DFT-r2SCAN predicts that tetragonal Ag1 Mg1 O4 P1 (space group I-4, no. 82) (remark: signs depend on the cell's orientation) has an ionic contribution to the Pockels coefficient r13 of 2.54 pm/V, an ionic contribution to the Pockels coefficient r51 of 1.79 pm/V, an ionic contribution to the Pockels coefficient r63 of -0.72 pm/V and an ionic contribution to the Pockels coefficient r41 of -0.59 pm/V.
DFT-r2SCAN gives Y4O4S3 (space group Amm2) (remark: signs depend on the cell's orientation) an ionic contribution to the Pockels coefficient r13 of 2.28 pm/V, an ionic contribution to the Pockels coefficient r51 of 0.33 pm/V, an ionic contribution to the Pockels coefficient r33 of 0.52 pm/V, an ionic contribution to the Pockels coefficient r42 of 0.08 pm/V and an ionic contribution to the Pockels coefficient r23 of -0.17 pm/V.
r2SCAN and r2SCAN+rVV10 predicts that orthorhombic As1 Mg1 Sb1 Sr2 (space group Cmc2_1, no. 36) (remark: signs depend on the cell's orientation) has an ionic contribution to the Pockels coefficient r33 of -1.81 pm/V, an ionic contribution to the Pockels coefficient r42 of 0.34 pm/V, an ionic contribution to the Pockels coefficient r23 of 0.29 pm/V, an ionic contribution to the Pockels coefficient r51 of -0.08 pm/V and an ionic contribution to the Pockels coefficient r13 of 0.14 pm/V.
r2SCAN and r2SCAN+rVV10 predicts that MgZnTe2 (space group I-42d) (remark: signs depend on the cell's orientation) has an ionic contribution to the Pockels coefficient r41 of -0.03 pm/V and an ionic contribution to the Pockels coefficient r63 of 0.05 pm/V.
DFT-r2SCAN predicts that monoclinic Cs1 O5 Se1 V1 (space group P2_1, no. 4) (remark: signs depend on the cell's orientation) has an ionic contribution to the Pockels coefficient r22 of 3.16 pm/V, an ionic contribution to the Pockels coefficient r43 of 2.82 pm/V, an ionic contribution to the Pockels coefficient r12 of 1.88 pm/V, an ionic contribution to the Pockels coefficient r32 of 2.09 pm/V, an ionic contribution to the Pockels coefficient r61 of 1.25 pm/V and an ionic contribution to the Pockels coefficient r41 of -1.10 pm/V.
DFT-r2SCAN gives monoclinic Ga2 O5 Ti1 (space group P2_1, no. 4) (remark: signs depend on the cell's orientation) an ionic contribution to the Pockels coefficient r22 of -1.21 pm/V, an ionic contribution to the Pockels coefficient r43 of -0.76 pm/V, an ionic contribution to the Pockels coefficient r52 of -1.01 pm/V, an ionic contribution to the Pockels coefficient r61 of -0.69 pm/V, an ionic contribution to the Pockels coefficient r41 of 0.27 pm/V and an ionic contribution to the Pockels coefficient r12 of 0.05 pm/V.
DFT-r2SCAN gives 51R-SiC (space group R3m, no. 160) (remark: signs depend on the cell's orientation) an ionic contribution to the Pockels coefficient r51 of -0.25 pm/V, an ionic contribution to the Pockels coefficient r13 of -0.29 pm/V, an ionic contribution to the Pockels coefficient r33 of 0.71 pm/V and an ionic contribution to the Pockels coefficient r22 of 0.02 pm/V.
DFT-r2SCAN predicts that benitoite-type TlGe3TaO9 (remark: signs depend on the cell's orientation) has an ionic contribution to the Pockels coefficient r22 of -5.19 pm/V.
r2SCAN and r2SCAN+rVV10 gives monoclinic S3 Se1 Si2 (space group Cm, no. 8) (remark: signs depend on the cell's orientation) an ionic contribution to the Pockels coefficient r11 of 0.01 pm/V, an ionic contribution to the Pockels coefficient r33 of -0.05 pm/V, an ionic contribution to the Pockels coefficient r13 of -0.01 pm/V, an ionic contribution to the Pockels coefficient r23 of -0.02 pm/V, an ionic contribution to the Pockels coefficient r53 of 0.03 pm/V and an ionic contribution to the Pockels coefficient r62 of 0.00 pm/V.
r2SCAN and r2SCAN+rVV10 gives tetragonal Ag2 Cu1 Te4 V1 (space group P-42m, no. 111) (remark: signs depend on the cell's orientation) an ionic contribution to the Pockels coefficient r41 of 0.79 pm/V and an ionic contribution to the Pockels coefficient r63 of 0.18 pm/V.
DFT-r2SCAN gives SrAgInF6 (space group P42nm) (remark: signs depend on the cell's orientation) an ionic contribution to the Pockels coefficient r13 of -0.13 pm/V, an ionic contribution to the Pockels coefficient r33 of -0.16 pm/V and an ionic contribution to the Pockels coefficient r51 of -0.57 pm/V.
DFT-r2SCAN gives trigonal Ca1 Ge1 O6 Se1 (space group P312, no. 149) (remark: signs depend on the cell's orientation) an ionic contribution to the Pockels coefficient r22 of -0.05 pm/V and an ionic contribution to the Pockels coefficient r41 of -0.05 pm/V.
r2SCAN and r2SCAN+rVV10 predicts that cubic Al1 In7 P8 (space group F-43m, no. 216) (remark: signs depend on the cell's orientation) has an ionic contribution to the Pockels coefficient r41 of -0.57 pm/V.
DFT-r2SCAN gives LaBiV2O8 (space group I-4m2) (remark: signs depend on the cell's orientation) an ionic contribution to the Pockels coefficient r13 of 15.8 pm/V and an ionic contribution to the Pockels coefficient r51 of 3.71 pm/V.
DFT-r2SCAN gives orthorhombic Al1 Ca2 Ga1 O5 (space group Ima2, no. 46) (remark: signs depend on the cell's orientation) an ionic contribution to the Pockels coefficient r13 of 0.69 pm/V, an ionic contribution to the Pockels coefficient r33 of -0.92 pm/V, an ionic contribution to the Pockels coefficient r51 of 0.58 pm/V, an ionic contribution to the Pockels coefficient r23 of 0.39 pm/V and an ionic contribution to the Pockels coefficient r42 of 0.02 pm/V.
DFT-r2SCAN predicts that BaSiB2Se6 (space group P1) (remark: signs depend on the cell's orientation) has an ionic contribution to the Pockels coefficient r22 of 0.15 pm/V, an ionic contribution to the Pockels coefficient r11 of 0.32 pm/V, an ionic contribution to the Pockels coefficient r33 of 0.81 pm/V, an ionic contribution to the Pockels coefficient r13 of 0.61 pm/V, an ionic contribution to the Pockels coefficient r53 of 0.12 pm/V and an ionic contribution to the Pockels coefficient r31 of 0.24 pm/V.
DFT-r2SCAN predicts that cubic Be1 Se4 Zn3 (space group P-43m, no. 215) (remark: signs depend on the cell's orientation) has an ionic contribution to the Pockels coefficient r41 of -0.08 pm/V.
DFT-r2SCAN gives trigonal Cd1 Mg4 S5 (space group P3m1, no. 156) (remark: signs depend on the cell's orientation) an ionic contribution to the Pockels coefficient r33 of -1.12 pm/V, an ionic contribution to the Pockels coefficient r22 of 0.37 pm/V, an ionic contribution to the Pockels coefficient r13 of 0.10 pm/V and an ionic contribution to the Pockels coefficient r51 of 0.14 pm/V.
DFT-r2SCAN gives huntite-type DyAl3(BO3)4 (remark: signs depend on the cell's orientation) an ionic contribution to the Pockels coefficient r11 of -0.67 pm/V and an ionic contribution to the Pockels coefficient r41 of -0.12 pm/V.
r2SCAN and r2SCAN+rVV10 gives cubic Hg1 Mg3 Se4 (space group P-43m, no. 215) (remark: signs depend on the cell's orientation) an ionic contribution to the Pockels coefficient r41 of -2.37 pm/V.
DFT-r2SCAN gives rhombohedral O6 Te1 Zn3 (space group R3, no. 146) (remark: signs depend on the cell's orientation) an ionic contribution to the Pockels coefficient r33 of 1.54 pm/V, an ionic contribution to the Pockels coefficient r13 of 1.10 pm/V, an ionic contribution to the Pockels coefficient r11 of 0.37 pm/V, an ionic contribution to the Pockels coefficient r22 of 0.34 pm/V, an ionic contribution to the Pockels coefficient r51 of -0.09 pm/V and an ionic contribution to the Pockels coefficient r41 of -0.04 pm/V.
DFT-r2SCAN predicts that MgS (space group R3m) (remark: signs depend on the cell's orientation) has an ionic contribution to the Pockels coefficient r33 of 1.20 pm/V, an ionic contribution to the Pockels coefficient r13 of -0.47 pm/V, an ionic contribution to the Pockels coefficient r51 of -0.41 pm/V and an ionic contribution to the Pockels coefficient r22 of 0.20 pm/V.
DFT-r2SCAN predicts that monoclinic O4 Sc1 Y1 (space group Cm, no. 8) (remark: signs depend on the cell's orientation) has an ionic contribution to the Pockels coefficient r21 of -2.14 pm/V, an ionic contribution to the Pockels coefficient r62 of -1.74 pm/V, an ionic contribution to the Pockels coefficient r11 of 1.69 pm/V, an ionic contribution to the Pockels coefficient r42 of -1.08 pm/V, an ionic contribution to the Pockels coefficient r53 of -0.82 pm/V and an ionic contribution to the Pockels coefficient r33 of 0.76 pm/V.
r2SCAN and r2SCAN+rVV10 gives trigonal Hf1 S1 Se1 (space group P3m1, no. 156) (remark: signs depend on the cell's orientation) an ionic contribution to the Pockels coefficient r51 of -2.78 pm/V, an ionic contribution to the Pockels coefficient r22 of -0.79 pm/V, an ionic contribution to the Pockels coefficient r33 of -0.60 pm/V and an ionic contribution to the Pockels coefficient r13 of 0.60 pm/V.